Calculated properties

Within DFT-HSE06, In4AlP3Sb2 [#44] is found to have a formation energy of -0.28 eV per atom.
Mg_Pd (next to 7 Pd and 5 Ti) in Ti2Pd3 [#12] (substitution level 1/18) was studied in HSEsol, where its density of states within about 0.4 eV of the Fermi level equals 0.482 states/eV per atom.